TaMoAs₂I₂ (space group Cm, monoclinic)
functional: rev-vdW-DF2
remark: doubtful
density of states within about 0.2 eV of the Fermi energy: 0.378 states/eV per atom

C40 niobium digermanide, (0001) facet, d_slab = 4.5 Å
functional: DFT-PBE
density of states within about 0.2 eV of the Fermi energy: 0.754 states/eV per atom

AuCd₃ (space group Pm3̄m, cubic)
functional: DFT-PBE
density of states within about 0.2 eV of the Fermi energy: 0.288 states/eV per atom

IrTe2 (space group C2/m), (001) surface, 9.0 Å film
functional: optB88-vdW
density of states within about 0.2 eV of the Fermi energy: 0.334 states/eV per atom

WC-type niobium(III) nitride, (112̄0) facet, d_slab = 8.9 Å
functional: PW91
density of states within about 0.2 eV of the Fermi energy: 0.573 states/eV per atom

AuCu3-type YSn3 (space group Pm-3m), (111) surface, 5.4 Å film
functional: WC
remark: doubtful
density of states within about 0.2 eV of the Fermi energy: 0.632 states/eV per atom

L12 AuCu₃, (111) facet, d_slab = 6.6 Å
functional: PBE+D3(BJ)
remark: doubtful
density of states within about 0.2 eV of the Fermi energy: 0.530 states/eV per atom

ordered Ta₀.₅Nb₀.₅C (space group P3̄m1, trigonal), (101̄0) facet, d_slab = 16.2 Å
functional: DFT (LDA)
remark: doubtful
density of states within about 0.2 eV of the Fermi energy: 0.451 states/eV per atom

HfPtGe₂ (space group Pmn2₁, orthorhombic), (100) facet, d_slab = 5.7 Å
functional: BLYP
remark: doubtful
density of states within about 0.2 eV of the Fermi energy: 0.318 states/eV per atom

C11b tungsten silicide, (001) facet, d_slab = 15.6 Å
functional: PW91
density of states within about 0.2 eV of the Fermi energy: 0.361 states/eV per atom

MoFe₂B₄ (space group Immm, orthorhombic)
functional: DFT-r2SCAN
density of states within about 0.2 eV of the Fermi energy: 0.397 states/eV per atom
degree of spin polarisation around EF: -44.73 %
maximum site-projected spin moment: 1.156 Bohr magnetons

GaSb (gallium(III) antimonide) (space group I4̄m2, tetragonal), (100) facet, d_slab = 16.3 Å
functional: DFT-PBEsol
remark: doubtful
density of states within about 0.2 eV of the Fermi energy: 0.445 states/eV per atom

Fe₃Ni₂ (space group R3̄m, rhombohedral)
functional: DFT-PBEsol
density of states within about 0.2 eV of the Fermi energy: 1.199 states/eV per atom
degree of spin polarisation around EF: -71.28 %
maximum site-projected spin moment: 2.703 Bohr magnetons
experimental value: Fe0.6Ni0.4 (alloy, Fm-3m): ordered moment = 2.44 μB (polycrystal, for Fe, 298 K, disordered, neutron scattering)

Fe2CuNi (space group P4/mmm), (110) surface, 7.1 Å film
functional: vdW-DF-cx
density of states within about 0.2 eV of the Fermi energy: 0.865 states/eV per atom
degree of spin polarisation around EF: -60.57 %
maximum site-projected spin moment: 2.895 Bohr magnetons

FeCoB₂ (space group Pmc2₁, orthorhombic), (010) facet, d_slab = 3.9 Å
functional: DFT-PBEsol
density of states within about 0.2 eV of the Fermi energy: 0.931 states/eV per atom
degree of spin polarisation around EF: -78.56 %
maximum site-projected spin moment: 2.247 Bohr magnetons

CaAl₂Si₂, (112̄0)-oriented film, ~8 Å thick, outermost Ca replaced by Y
functional: SCAN
density of states within about 0.2 eV of the Fermi energy: 0.473 states/eV per atom

Li₂Sn₅ (space group P4/mbm, tetragonal), (100) facet, d_slab = 10.2 Å
functional: DFT-PBEsol
density of states within about 0.2 eV of the Fermi energy: 0.431 states/eV per atom

fcc cobalt metal, (110) facet, d_slab = 3.7 Å
functional: r2SCAN+rVV10
density of states within about 0.2 eV of the Fermi energy: 1.098 states/eV per atom
degree of spin polarisation around EF: -76.40 %
maximum site-projected spin moment: 2.094 Bohr magnetons

Rh₂CdSn (space group Fm3̄m, cubic), (110) facet, d_slab = 9.0 Å
functional: DFT-PBE
remark: doubtful
density of states within about 0.2 eV of the Fermi energy: 0.474 states/eV per atom

L10 NiCu (space group P4/mmm, tetragonal)
functional: DFT-r2SCAN
remark: doubtful
density of states within about 0.2 eV of the Fermi energy: 1.034 states/eV per atom

AuGaS2 (space group R3m), sheet, 1 layer
functional: PBE+D3(BJ)
density of states within about 0.2 eV of the Fermi energy: 0.192 states/eV per atom

Zr2PtNi (space group Amm2), (010) surface, 8.4 Å film
functional: DFT-PBEsol
density of states within about 0.2 eV of the Fermi energy: 0.795 states/eV per atom

Cu₂Zn (space group C2/m, monoclinic), (100) facet, d_slab = 15.7 Å
functional: DFT-PBE
density of states within about 0.2 eV of the Fermi energy: 0.319 states/eV per atom

Ti2PtNiSi2 (space group P21/m), (010) surface, 7.4 Å film
functional: DFT-PBE
density of states within about 0.2 eV of the Fermi energy: 0.835 states/eV per atom

CaYAsS (space group P4/mmm)
functional: DFT-PBE
density of states within about 0.2 eV of the Fermi energy: 0.034 states/eV per atom

SnCuO₂ (space group P4mm, tetragonal), two-dimensional crystal, 3 ML
functional: PBE+U
remark: doubtful
density of states within about 0.2 eV of the Fermi energy: 0.315 states/eV per atom

AuZr₂ (space group I4/mmm, tetragonal)
functional: DFT-PBE
density of states within about 0.2 eV of the Fermi energy: 0.524 states/eV per atom
average vF: 4.476 10⁵ m/s

HfIn (space group Pnma, orthorhombic), (010) facet, d_slab = 8.2 Å
functional: DFT-PBEsol
density of states within about 0.2 eV of the Fermi energy: 1.051 states/eV per atom

Ni (nickel), (001) facet, d_slab = 5.2 Å
functional: DFT-PBEsol
density of states within about 0.2 eV of the Fermi energy: 1.635 states/eV per atom
degree of spin polarisation around EF: -77.80 %
maximum site-projected spin moment: 0.742 Bohr magnetons

SnPbS2, (110) film, about 12 Å thick ({100} on the underlying cubic axes), with Cd for the outermost Pb
functional: DFT (LDA)
remark: doubtful
density of states within about 0.2 eV of the Fermi energy: 0.097 states/eV per atom

face-centered tetragonal indium metal, (001) facet, d_slab = 18.3 Å
functional: DFT-PBE
remark: doubtful
density of states within about 0.2 eV of the Fermi energy: 0.583 states/eV per atom

L12 Ni3Mn (space group Pm-3m), (111) surface, 6.1 Å film
functional: DFT-PBE
density of states within about 0.2 eV of the Fermi energy: 1.260 states/eV per atom
degree of spin polarisation around EF: -31.77 %
maximum site-projected spin moment: 3.479 Bohr magnetons